{"compound": "delafossite CuScO2", "space_group": "R-3m", "method": "a fit to the RPA's screening (on r2SCAN's bands)", "screening wave vector [Å⁻¹]": 1.37}
{"compound": "ZrBi", "space_group": "Cmcm", "method": "vdW-DF-cx", "formation energy [eV/atom]": -0.5}